Simulation summary

Compound, Case, Method, Remark, Alloy formation energy referenced to the corresponding GaS and InS sheets [meV/atom]
ordered In0.25Ga0.75S, nanosheet, PBE, doubtful: it includes the strain energy of another functional's geometry, 18.60